Task: estimate the r2SCAN meta-GGA result for an O atom (neighbours Zn at 2.00 Å (which has 3 O), In at 2.19 Å (6 O), In at 2.30 Å (5 O), In at 2.41 Å (5 O); 2.95 Å from the defect) at an O vacancy (charge +1; the missing O was bonded to 1 In and 2 Zn; nearest metals Zn at 2.1 Å, Zn at 2.2 Å, In at 2.2 Å, Zn at 3.5 Å and In at 5.0 Å) in low-density non-crystalline InGaZnO<sub>4</sub> (mass density 5.24 g/cm³) (remark: not checked against measurements; a learned potential made the glass; this form is never the stable one in HSE06).
Answer: ¹⁷O isotropic hfcc -119 MHz, smallest-magnitude principal value of the ¹⁷O hyperfine tensor -106 MHz, principal ¹⁷O hyperfine coupling constant of intermediate magnitude -107 MHz and ¹⁷O hyperfine principal value (largest in magnitude) -145 MHz